Calculated properties

AlN2W (space group P3m1, trigonal) / PET-OMAD-S (machine-learned potential) (remark: without LO-TO splitting) / ω_max(Γ) 844 1/cm
SnO2 (space group P42/nmc) / PET-OMat-S+D3(BJ) (machine-learned potential) (remark: doubtful: the cell is unstable against strain in DFT) / C11 247.2 GPa / C12 238.0 GPa / C13 71.30 GPa / C33 182.7 GPa / C44 -16.06 GPa
Ag2NbO6Ta (space group R-3, rhombohedral) / HSE06@PBE / calculated Eg (direct) 3.517 eV
51R-SiC (space group R3m), +2% biaxial strain in the (0001) plane / PBEsol / length of lattice vector a 3.140 Å / cell length c 127.9 Å / ρ_calc 3.110 g/cm³ / average nearest-neighbour interatomic distance 1.894 Å / minimum first-shell distance around Si 1.891 Å / maximum first-shell bond length around silicon 1.915 Å [lab value: unstrained SiC (51R(1), R3m): a = 3.073 Å; unstrained SiC (51R, R3m): density 3.218 g/cm³ (300 K)]